DFT results

Calculations on La2Zr2O5Te2 (I4/mmm) with MACE-MPA-0+D3(BJ) (machine-learned potential) (remark: doubtful: it relaxed to a cell whose proportions differ from the given one's by over 8%) yield a C44 of 22.34 GPa, a Hill-averaged Poisson ratio of 0.325, an aggregate compressional wave velocity VP of 5.080 km/s, a speed of sound (shear waves, polycrystal) of 2.585 km/s and a Debye temperature from elastic constants of 316.4 K.
Calculations on cubic InNbCu4 (F-43m) with GGA-PBEsol yield a C44 of 64.41 GPa, a largest on-site spin moment of 1.012 μB, a Hill-averaged Poisson ratio of 0.360, an aggregate compressional wave velocity VP of 4.870 km/s, a speed of sound (shear waves, polycrystal) of 2.280 km/s and a Debye temperature from elastic constants of 318.6 K.
With PET-OMAD-S (machine-learned potential), we obtain for hexagonal Ca2Zn2SiAs (P-6m2) a C44 of 32.23 GPa, a Hill-averaged Poisson ratio of 0.234, an aggregate compressional wave velocity VP of 4.925 km/s, a speed of sound (shear waves, polycrystal) of 2.903 km/s and a Debye temperature from elastic constants of 348.1 K.
With MACE-MPA-0 (machine-learned potential), we obtain for trigonal In2Al4Sb3As3 (P3m1) a C44 of 19.92 GPa, a Hill-averaged Poisson ratio of 0.312, a Vickers hardness predicted by an empirical model of 3.238 GPa, an aggregate compressional wave velocity VP of 4.165 km/s, a speed of sound (shear waves, polycrystal) of 2.176 km/s and a Debye temperature from elastic constants of 237.7 K.
With MACE-MPA-0 (machine-learned potential), we obtain for trigonal Cu3CdZn2Te6 (P3m1) a C44 of 10.11 GPa, a Hill-averaged Poisson ratio of 0.361, an aggregate compressional wave velocity VP of 3.250 km/s, a speed of sound (shear waves, polycrystal) of 1.515 km/s and a Debye temperature from elastic constants of 165.0 K.
Calculations on rhombohedral BaPdCuSi (R3m) with PET-MAD-S 1.6 (machine-learned potential) yield a C44 of 13.24 GPa, a Hill-averaged Poisson ratio of 0.329, an aggregate compressional wave velocity VP of 3.873 km/s, a speed of sound (shear waves, polycrystal) of 1.954 km/s and a Debye temperature from elastic constants of 232.1 K.
Calculations on rhombohedral YLaAl2O6 (R-3) with SevenNet-l3i5 (machine-learned potential) yield a C44 of 39.16 GPa, a Hill-averaged Poisson ratio of 0.312, an aggregate compressional wave velocity VP of 6.763 km/s, a speed of sound (shear waves, polycrystal) of 3.535 km/s and a Debye temperature from elastic constants of 488.2 K.
With SevenNet-l3i5 (machine-learned potential), we obtain for TiZnGe (P-6m2) a C44 of 42.69 GPa and a Hill-averaged Poisson ratio of 0.456.
With GGA-PBEsol, we obtain for cubic LiZrRhSn (F-43m) a C44 of 95.48 GPa, a Hill-averaged Poisson ratio of 0.275, an aggregate compressional wave velocity VP of 5.381 km/s, a speed of sound (shear waves, polycrystal) of 2.997 km/s and a Debye temperature from elastic constants of 391.5 K.
With PET-OMat-S (machine-learned potential), we obtain for hexagonal LaNiBi (P63/mmc) a C44 of 36.02 GPa, a Hill-averaged Poisson ratio of 0.345, an aggregate compressional wave velocity VP of 3.393 km/s, a speed of sound (shear waves, polycrystal) of 1.649 km/s and a Debye temperature from elastic constants of 188.4 K.
Calculations on tetragonal YZr2Rh3 (P4/mmm) with PET-OMat-S (machine-learned potential) yield a C44 of 37.33 GPa, a Hill-averaged Poisson ratio of 0.371, an aggregate compressional wave velocity VP of 4.522 km/s, a speed of sound (shear waves, polycrystal) of 2.047 km/s and a Debye temperature from elastic constants of 258.4 K.
With PET-OMAD-S (machine-learned potential), we obtain for tetragonal LuTa2Ru3 (P4/mmm) a C44 of 65.64 GPa, a Hill-averaged Poisson ratio of 0.311, an aggregate compressional wave velocity VP of 4.471 km/s, a speed of sound (shear waves, polycrystal) of 2.343 km/s and a Debye temperature from elastic constants of 306.8 K.
With PET-OMat-S (machine-learned potential), we obtain for trigonal SrAg2S2 (P-3m1) a C44 of 18.28 GPa, a Hill-averaged Poisson ratio of 0.324, an aggregate compressional wave velocity VP of 3.983 km/s, a speed of sound (shear waves, polycrystal) of 2.032 km/s and a Debye temperature from elastic constants of 239.6 K.
Calculations on fluorite-type PtSn2 with GGA-PBEsol yield a C44 of 23.85 GPa, a Hill-averaged Poisson ratio of 0.383, an aggregate compressional wave velocity VP of 3.662 km/s, a speed of sound (shear waves, polycrystal) of 1.595 km/s and a Debye temperature from elastic constants of 190.3 K.
Calculations on tetragonal CuScSe2 (I-42d) with PET-OMat-S (machine-learned potential) yield a C44 of 12.15 GPa, a Hill-averaged Poisson ratio of 0.422, an aggregate compressional wave velocity VP of 3.971 km/s, a speed of sound (shear waves, polycrystal) of 1.461 km/s and a Debye temperature from elastic constants of 169.7 K.
With SevenNet-0 (machine-learned potential), we obtain for trigonal GaAlBAs3 (P3m1) a C44 of 29.55 GPa, a Hill-averaged Poisson ratio of 0.303, a Vickers hardness predicted by an empirical model of 4.906 GPa, an aggregate compressional wave velocity VP of 5.005 km/s, a speed of sound (shear waves, polycrystal) of 2.658 km/s and a Debye temperature from elastic constants of 325.8 K.